With HSE06 on r²SCAN+rVV10 geometries, we obtain for the antipolar Pbca phase of ZrO2 with 6.25% of the cations replaced by La, another 6.25% by Al and 3.12% of the O atoms removed for charge compensation (zero external stress, random alloy modelled by one Zr28La2Al2O62 SQS) (remark: not checked against measurements) a calculated energy gap (counting any defect levels) of 5.16 eV.

Calculations on Al-substituted polar orthorhombic ZrO2 with Al on 6.25% of cation sites and 1.56% of the O sites vacant to compensate it ((001) film biaxially strained by -3%, one Zr30Al2O63 SQS, P reversal in 32 f.u., lowest path found, path unconstrained) with HSE06 on r²SCAN+rVV10 geometries yield a calculated energy gap (at the transition state) of 5.23 eV.

Calculations on Al-substituted polar orthorhombic Hf0.5Zr0.5O2 with Al on 6.25% of cation sites and 1.56% of the O sites vacant to compensate it ((001) film, +2% biaxial strain, one Hf15Zr15Al2O63 SQS) with HSE06 on r²SCAN+rVV10 geometries (remark: not checked against measurements) yield a calculated energy gap (counting any defect levels) of 5.04 eV.

Calculations on P42/nmc-phase HfO2 whose cation sites are 6.25% Al and whose O sites are 1.56% vacant, the vacancies compensating the dopant (film constrained in plane to the (111) net of the polar phase, biaxially strained by +3%, own lowest-energy orientation, alloy modeled by one Hf30Al2O63 SQS) with HSE06 on r²SCAN+rVV10 geometries (remark: not checked against measurements; the tetragonal cell is distorted, and is tetragonal only on average) yield a calculated energy gap (counting any defect levels) of 5.96 eV.

Calculations on Bi-substituted polar orthorhombic HfO2 with Bi on 6.25% of cation sites and 1.56% of the O sites vacant to compensate it (zero external stress, random alloy modelled by one Hf30Bi2O63 SQS) with r²SCAN+rVV10 (remark: not checked against measurements) yield a calculated energy gap (counting any defect levels) of 2.93 eV.

With HSE06 on r²SCAN+rVV10 geometries, we obtain for polar orthorhombic (Pca2_1) HfO2, Si on 6.25% of cation sites, dopants filling adjacent cation planes in turn, planes normal to the polar phase's c axis (unstressed, Hf30Si2O64 simulation cell, polarization switching of 32 f.u. along the lowest unconstrained path identified) a calculated energy gap (at the transition state) of 6.02 eV.

Calculations on zinc- and silicon-codoped wurtzite Al0.67Sc0.33N, with 4.17% and 4.17% of cation sites occupied, respectively (zero external stress, random alloy modelled by one Al28Sc16Si2Zn2N48 SQS) with PBEsol (remark: the same calculation in HSE06 missed its lab check) yield a calculated energy gap (counting any defect levels) of 2.89 eV.

Calculations on the PtSe2/Ga2S3 heterobilayer with polar α-In2Se3-type Ga2S3 (commensurate 1×1 on 1×1 cell with the polar layer strained, its dipole moment away from PtSe2, contact on its octahedrally coordinated side) with HSE06 on r²SCAN+rVV10 geometries (remark: not checked against measurements) yield a calculated energy gap of 0.96 eV.

With HSE06 on r²SCAN+rVV10 geometries, we obtain for a MoS2/WS2/MoS2 trilayer with AbA BcB CbC stacking (bottom to top) (anion positions in capital letters, lowest plane first, strained to remove the lattice mismatch) (remark: not checked against measurements) a calculated energy gap of 1.44 eV.

Calculations on wurtzite Al0.75Sc0.25N with germanium substituted on 18.8% of cation sites and a compensating cation-vacancy concentration of 6.25% of cation sites (zero external stress, random alloy modelled by one Al24Sc12Ge9N48 SQS) with r²SCAN (remark: the same calculation in HSE06 missed its lab check) yield a calculated energy gap (counting any defect levels) of 2.77 eV.

With r²SCAN, we obtain for Gd-substituted polar orthorhombic Hf0.5Zr0.5O2 with Gd on 6.25% of cation sites and 1.56% of the O sites vacant to compensate it (film constrained in plane to the (111) net of the polar phase, biaxially strained by 0%, own lowest-energy orientation, alloy modeled by one Hf15Zr15Gd2O63 SQS) (remark: not checked against measurements; 4f levels left out) a calculated energy gap (counting any defect levels) of 3.84 eV.

With HSE06 on r²SCAN+rVV10 geometries, we obtain for polar orthorhombic (Pca21) Hf0.5Zr0.5O2 with In on 6.25% of the cation sites and Ta on 6.25% of the cation sites (stress-free, one quasi-random Hf14Zr14In2Ta2O64 cell, uniform polarization reversal with oxygen crossing the cation planes, through Pbcm) a calculated energy gap (at the transition state) of 5.28 eV.